Within DFT-r2SCAN, HgTaS2 (P6_3/mmc) is found to have a magnetization M of 0.0 μB/atom.
Within DFT-r2SCAN, Ca6Co9Ni4Pb (I4/mcm) (remark: the magnetic order is undecided) is found to have a magnetization M of 0.9 μB/atom.
Within DFT-PBEsol, KCu2S2 (I4/mmm) is found to have a magnetization M of 0.0 μB/atom.
KNiAsO4 (R-3) was studied in r2SCAN+U, where its magnetization M equals 0.0 μB/atom.
Within DFT-PBE, GdCoO2 (R-3m) is found to have a magnetization M of 0.0 μB/atom.
VO2(M1) was studied in r2SCAN+U+rVV10 (remark: the magnetic order is undecided), where its magnetization M equals 0.3 μB/atom.
MnCr2O6 (C2/m) was studied in DFT-r2SCAN, where its magnetization M equals 0.0 μB/atom.
Within r2SCAN+rVV10, Rb2YBrF4 (P4/mmm) is found to have a magnetization M of 0.0 μB/atom.
Within DFT-r2SCAN, ScPdP (Pnma) is found to have a magnetization M of 0.0 μB/atom.
Within r2SCAN+rVV10, RbTlS (P6_3/mmc) is found to have a magnetization M of 0.0 μB/atom.
Within DFT-r2SCAN, La2CrReO8 (P-1) is found to have a magnetization M of 0.0 μB/atom.
Within DFT-r2SCAN, NpPd2Ge2 (P2_1/m) is found to have a magnetization M of 0.0 μB/atom.